When BeZnPb2As4 [I-4, #82] is calculated with BEEF-vdW, the density of states within about 0.4 eV of the Fermi level is 0.140 states/eV per atom.